{"compound": "Rb2ReCl6", "space_group": "Fm-3m", "system": "(111) surface, 23.0 Å film", "method": "HSEsol", "remark": "not the ground state", "electron affinity (EA) [eV]": 3.68}